DFT results

GGA-PBEsol predicts that tetragonal Ga4P3Bi [I-42m] has a bulk modulus K of 70 GPa.
r2SCAN+D3(BJ) gives monoclinic C6H5NO3 [P21/m] a conduction-band effective mass of 2.26 mₑ.
N12 predicts that hexagonal SnZr2P [P63/mmc] has a formation energy from the elements of -1.14 eV/atom.
HSE predicts that rhombohedral ZrMnSc2O6 [R3] (with the lattice vectors of Sc2MnTiO6) has a net spin moment of 0.50 Bohr magnetons per atom.
GGA-PBEsol predicts that rhombohedral Au5AgCo [R3m] has a V/N of 16.2 Å^3/atom.
GGA-PBEsol predicts that tetragonal ZnSc2 [I4/mmm] has a formation energy from the elements of -0.22 eV/atom.
HSE06+D3 predicts that triclinic C4H8N2O2Se [P-1] ((010) in-plane biaxial strain of +0.5%) has a maximum first-shell bond length around selenium of 1.931 Å and a relative change in the (010) interplanar spacing of -0.208 %.
MACE-MPA-0 (machine-learned potential) gives monoclinic Ag2B2S2TeSe [C2] (remark: doubtful: it relaxed to a cell whose proportions differ from the given one's by over 8%) a polycrystalline shear modulus in the Voigt-Reuss-Hill approximation of 11.07 GPa, a polycrystalline Young's modulus (Hill) of 31.16 GPa, a Poisson's ratio (Voigt–Reuss–Hill average) of 0.408, a polycrystalline longitudinal elastic wave velocity vl of 3.576 km s⁻¹, a transverse sound velocity vt of the polycrystalline aggregate of 1.410 km s⁻¹ and an elastic-constant Debye temperature TD of 178.5 K.